DFT results

| Crystal | Space group | Case | Functional | Remark | Result |
|---|---|---|---|---|---|
| monoclinic HfO2 | P2_1/c | La-vacancy pair (La_Hf–V_O), charge state 0, total spin 1/2, O site with CN = 3 (avg. O–Hf 2.08 Å), point group ≈ C1 | DD-PBE0 on HSE06 geometries | - | net spin on all the Hf atoms 0.49 electrons; net spin on all the La atoms 0.20 electrons; net spin on all the O atoms 0.31 electrons |
| tetragonal HfSiO4 | I4_1/amd | O-site vacancy, q = -1, S = 1/2, approximate Cs symmetry | r2SCAN on HSE06 geometries | this charge is never the stable one | net spin on all the Hf atoms 0.63 electrons; net spin on all the O atoms 0.26 electrons; net spin on all the Si atoms 0.11 electrons |
| monoclinic HfZrO4 | Pc | Ti replacing Hf, polar orthorhombic phase, Hf and Zr in alternate (001) planes, charge +2, spin 1, about C1 symmetry | DFT-HSE06 | a lower, rearranged state exists | net spin on all the Hf atoms -0.01 electrons; net spin on all the O atoms 2.10 electrons; net spin on all the Ti atoms -0.06 electrons; net spin on all the Zr atoms -0.04 electrons |